We ran transition-state theory on HSE06-D3(BJ)//r2SCAN+rVV10 on (cyclopentadienyl)tris(dimethylamido)hafnium adsorbed on a full inhibitor layer of 1,3-dimethylimidazol-2-ylidene (bound by IMe + H* → C5H9N2*; 0.8 per nm²) on a-HfO$_2$ slab with 6.7 surface OH per nm² (1.19 nm² surface unit cell, gas-phase pressure of 10 Pa) (remark: not checked against measurements; it binds more strongly between the inhibitors; one patch of a glass that a learned potential made; with estimated vibrations) and found that its log10 of the fractional coverage of physisorbed or chemisorbed intact molecules in equilibrium with the gas at 250 °C, not counting reactions is -6.1.
When bis(2,4-dimethylpentadienyl)ruthenium adsorbed on a full inhibitor layer of (dimethylamino)trimethylsilane (bound by SiMe3(NMe2) → SiC5H14N* + ½ H2; 1.9 per nm²) on bare Ru(0001) surface (1.57 nm² surface unit cell, gas-phase pressure of 10 Pa) is calculated with transition-state theory on optB88-vdW//r2SCAN+rVV10 (remark: not checked against measurements; with estimated vibrations), the log10 of the fractional coverage of physisorbed or chemisorbed intact molecules in equilibrium with the gas at 250 °C, not counting reactions is -7.8.
When Mo(CO)6 adsorbed on a full inhibitor layer of 1-octanethiol (bound by OctSH → C8H17S* + ½ H2; 6.1 per nm²) on bare W(110) surface (1.48 nm² surface unit cell, gas-phase pressure of 10 Pa) is calculated with transition-state theory on optB88-vdW//r2SCAN+rVV10 (remark: not checked against measurements; with estimated vibrations), the log10 of the fractional coverage of physisorbed or chemisorbed intact molecules in equilibrium with the gas at 250 °C, not counting reactions is -9.4.
When Co(CO)3(NO) adsorbed on a full inhibitor layer of aniline (bound by aniline → C6H6N* + ½ H2; 4.5 per nm²) on clean TiN(100) (1.78 nm² surface unit cell, gas-phase pressure of 10 Pa) is calculated with transition-state theory on rev-vdW-DF2//r2SCAN+rVV10 (remark: not checked against measurements; with estimated vibrations), the log10 of the fractional coverage of physisorbed or chemisorbed intact molecules in equilibrium with the gas at 250 °C, not counting reactions is -11.3.
When tricarbonyl(1,3-cyclohexadiene)ruthenium adsorbed on a full inhibitor layer of aniline (bound by aniline → C6H6N* + ½ H2; 5.4 per nm²), less one molecule per cell, on bare Cu(111) surface (1.48 nm² surface unit cell, gas-phase pressure of 10 Pa) is calculated with transition-state theory on optB88-vdW//r2SCAN+rVV10 (remark: not checked against measurements; with estimated vibrations), the log10 of the fractional coverage of physisorbed or chemisorbed intact molecules in equilibrium with the gas at 250 °C, not counting reactions is -8.6.
We ran transition-state theory on r2SCAN+rVV10 on TiBr4 adsorbed on a full inhibitor layer of (dimethylamino)trimethylsilane (bound by SiMe3(NMe2) + H* → SiC3H9* + C2H7N; 2.8 per nm²), less one molecule per cell, on amorphous SiO2 with 4.1 OH per nm² (1.45 nm² cell, gas at 10 Pa) (remark: not checked against measurements; one patch of a glass that a learned potential made; the slab has a lower form; with estimated vibrations) and found that its log10 of the fractional coverage of physisorbed or chemisorbed intact molecules in equilibrium with the gas at 400 °C, not counting reactions is -10.1.